First-principles data

formula & system & method & remark & I_IR per cell (E ⊥ surface) [km/mol] \\
\hline
hydroxylated α-cristobalite SiO₂(101) (single silanols, 4.9 OH/nm²) & band of the symmetric Ru-C stretch of CH bonded to two C and Ru (one mode per cell) at the reacting site before the step O-Ru(C5H5)* + H2O → O-Ru(OH)* + CpH (earlier: RuCp2 binds at O-H and loses Cp as CpH), slab model with a cell area of 1.6 nm² & r2SCAN+rVV10 & not checked against measurements; less sure, as it couples to atoms that were held & 7.7 \\